- Ba3SrNb2O9 [P-3m1], +1% uniaxial strain along [11-20]: DFT-PBEsol lowest optical phonon at the zone centre (negative if imaginary) -108.2 cm⁻¹, mean electronic relative permittivity 4.586, long-wavelength refractive index (mean over directions) 2.141
- AlGaTa₂O₈ [Cm, monoclinic]: PET-MAD-S 1.6 (machine-learned potential) lowest optical phonon at the zone centre (negative if imaginary) 90.47 cm⁻¹